Calculated properties

Vacancy-mediated Na diffusion in nickel monoaluminide (space group Pm-3m, #221) (on the Ni sublattice, in a pair with one Ni vacancy) was studied in PBEsol on r2SCAN geometries (remark: not checked against measurements), where its vacancy–solute binding energy, positive for attraction equals 0.10 eV.
Within HSE06-D3(BJ)//r2SCAN+rVV10, the etch step (*Si)2(*SiH)GeF + HF(g) → (*Si)(*SiH)GeF2 + *SiH (HF breaking the Ge-Si back bond; Ge in place of the reacting Si atom) on Si(100)-(2×1) surface with every surface dimer terminated by one H per atom (lateral cell area of 1.18 nm²) (remark: r2SCAN+rVV10 missed its lab check on barriers) is found to have a reaction barrier with respect to the adsorbed reactant of 2.01 eV, a TS energy relative to separated reactants of 1.53 eV and a barrier height for the reverse reaction of 1.36 eV.
Within r2SCAN-D4//ωB97X-D3(BJ), the process H2NCH2CH2NH2(g) + e⁻ → NH2CH2CH2NH(g) + H⁺(g) + 2e⁻ (parent molecule: ethylenediamine) is found to have a thermodynamic threshold energy at 0 K of 17.57 eV.
the aqueous conversion of [SnCl2(OH)]⁻ (trigonal pyramidal, singlet) to [SnCl2(OH)(H2O)]⁻ (seesaw, singlet) (balanced by liquid water) was studied in r2SCAN-D4/SMD//B3LYP-D4 with no outer waters (remark: not checked against measurements), where its standard ΔG at 25 °C equals 32.3 kJ mol⁻¹.
Within RPBE//rev-vdW-DF2, cyclo[C(CHCH3)CHCHCHCH]* → cyclo[C(CHCH2)CHCHCHCH]* + H* on Ni(111) is found to have an activation energy from the adsorbed reactant of 0.76 eV and a TS energy vs. gas-phase reactant of -0.10 eV.
The reaction O-H* + MoO2Cl2 → O-MoO2Cl* + HCl at a full inhibitor layer of pyridine (bound by pyridine → pyridine*; 2.1 per nm²), less one molecule per cell, on amorphous SiO2 with 4.1 OH per nm² (1.45 nm² cell) was studied in rev-vdW-DF2//r2SCAN+rVV10 (remark: not checked against measurements; one patch of a glass that a learned potential made; the slab has a lower form), where its TS energy relative to separated reactants equals -0.05 eV, its energy barrier with respect to the adsorbed state equals 0.93 eV, its ΔE, separated reactants → adsorbed products equals -0.20 eV and its overall reaction energy, separated reactants to separated products equals 0.06 eV.
dinickel silicide (space group Pnma, #62) (Ni excess of 0.2 at.%) was studied in PBEsol + dilute-defect thermodynamics (remark: the same calculation in r2SCAN missed its lab check on diffusion in compounds), where its effective activation energy of Ni vacancy diffusion along the c axis at 300 °C (formation + migration) equals 2.33 eV, its total effective activation energy Qc for diffusion parallel to the c axis by the Si antisite/vacancy defect pair at 300 °C, sum of formation and migration terms equals 5.68 eV, its c-axis effective activation energy for diffusion mediated by Ni interstitials at 300 °C, E_f + Em equals 3.40 eV and its c-axis effective activation energy for diffusion mediated by Si interstitials at 300 °C, E_f + Em equals 5.75 eV.
Within ωB97M-V//ωB97X-D3(BJ), an intermediate of the gas-phase reaction Al(CH3CH(CH3)O)(CH3)2 + cyclo[OSiH2OSiH2OSiH2OSiH2] → Al(OSiH2OSiH2OSiH2OSiH2OCH(CH3)2)(CH3)2 (singlet, with both the old and the new bonds; second reactant: a molecular model of a siloxane ring of four Si; surface modeled: silica) (remark: not checked against measurements) is found to have an enthalpy relative to the separated reactants at 298 K of -98.0 kJ mol⁻¹.
Within HSE06 (partly with r2SCAN force constants) + T-matrix and Boltzmann transport, a substitutional Au impurity at the C site in 4H-silicon carbide (4H, hex. C site, net charge +3, 1E+20 defects/cc, excl. free-carrier scattering, orientation avg.) (remark: the same calculation in r2SCAN missed its lab check on dopants that give free carriers; the defect's scattering is probably a little low; from a small supercell, whose images affect the defect strongly) is found to have a drop in κ_lat at room temperature of 72 % and a Δ(1/κ) at room temperature of 5.4 m K/kW.
Within r2SCAN+rVV10, polar orthorhombic (Pca21) ZrO2 with uncompensated vacancies on 3.12% of the O sites ((111) film at -2% biaxial strain, Zr32O62 cell, single domain, axis 1 the long one and 3 along the polarization as counted from fluorite) (remark: not checked against measurements) is found to have an elastic modulus C44 of 91 GPa, an elastic modulus C55 of 102 GPa and an elastic modulus C66 of 138 GPa.
A defect pair of a substitutional B impurity at the Al site and a N vacancy in aluminum nitride (charge +3, atom: Al with 4 N at 1.82 to 2.21 Å and 2 Al at 2.64 Å, 2.6 Å from the defect) was studied in r2SCAN ΔSCF (remark: such values missed their lab check, which had only other elements), where its Al 2p core-level binding energy shift from the defect-free crystal equals 1.67 eV, its initial-state contribution to the Al 2p core-level shift relative to the perfect crystal equals 1.65 eV and its final-state relaxation contribution to the Al 2p BE shift from the perfect-lattice value equals 0.02 eV.
Within ωB97M(2) with measured sublimation enthalpies and rev-vdW-DF2's formation energy of the solid, the reaction Sc(MeCp)3(g) + 3 AlH3(N(CH3)3)(g) → Al3Sc(s) + 3 cyclo[C(CH2)CHCHCHCH](g) + 3 N(CH3)3(g) + 6 H2(g) (remark: the same calculation in ωB97M-V missed its lab check) is found to have a ΔH(298 K) of reaction of 5.98 eV.
Ta on Si's site in CoSi2 (space group Fm-3m) (rich limits set by the pure elements or spontaneous vacancies, ignoring other compounds) was studied in PBEsol on r2SCAN geometries (remark: not checked against measurements), where its E_sol(Ta), Co-rich, μ_Ta = E_bulk(Ta) equals -0.11 eV and its E_sol(Ta), Si-rich, μ_Ta = E_bulk(Ta) equals 0.76 eV.
the reaction SiC* → C* + Si* on Si-terminated C54-TiSi2(111) was studied in optB88-vdW//rev-vdW-DF2 (remark: not checked against measurements; the surface itself rearranges), where its ΔEr (each adsorbed species calculated separately) equals 0.52 eV.
Within PW6B95-D3(BJ)//ωB97X-D3(BJ), the gas-phase reaction HfCpCl3 + Si(OCH3)(OSiH3)3 → Hf(OSi(OSiH3)3)Cl3 + cyclo[CH(CH3)CHCHCHCH] (second reactant: a molecular model of a methoxy group; surface modeled: silica) (remark: not checked against measurements) is found to have an enthalpy change of the reaction at 298 K of -41.4 kJ mol⁻¹.
a freestanding (110)-oriented tetragonal Hf0.5Zr0.5O2 (P42/nmc) thin film with a thickness of 6 cation layers (indexed with a = 3.6 Å, b = 3.6 Å, c = 5.2 Å, Hf and Zr on alternating planes, each surface with 2 NH in place of O per 26 Å²) was studied in one-shot HSE06 on r2SCAN+rVV10 orbitals and geometries (remark: not checked against measurements; it may have no barrier to the lower form; sensitive to the arrangement of H; only metastable; the k-mesh can miss a band edge), where its ionization energy averaged over both surfaces equals 6.04 eV, its electron affinity averaged over both surfaces equals 1.75 eV and its calculated band gap (counting any surface states) equals 4.29 eV.